h-BN [P6$_{3}$/mmc, no. 194], N vacancy defect next to a B vacancy defect, at the measured lattice, charge 0; r2SCAN (remark: such values missed their lab check, which had only other elements); initial-state B 1s binding-energy shift from the perfect crystal (one atom 1.8 Å from the defect's centre, the lower in value of 2 sorts there): 0.17 eV; initial-state B 1s binding-energy shift from the perfect crystal (one atom 1.8 Å from the defect's centre, the higher in value of 2 sorts there): 0.26 eV; initial-state B 1s binding-energy shift from the perfect crystal (one atom 2.3 Å from the defect's centre, the lower in value of 2 sorts there): 1.08 eV; initial-state B 1s binding-energy shift from the perfect crystal (one atom 2.3 Å from the defect's centre, the higher in value of 2 sorts there): 1.16 eV; initial-state B 1s binding-energy shift from the perfect crystal (mean over 2 atoms 3.2 Å from the defect's centre): -0.23 eV; initial-state B 1s binding-energy shift from the perfect crystal (mean over 2 atoms 3.4 Å from the defect's centre): -0.07 eV
cubic BAs [F$\bar{4}$3m, no. 216], Si incorporated on the B sublattice, charge +1; r2SCAN (remark: such values missed their lab check, which had only other elements); initial-state B 1s binding-energy shift from the perfect crystal (mean over 11 atoms 3.4 Å from the defect's centre): 0.47 eV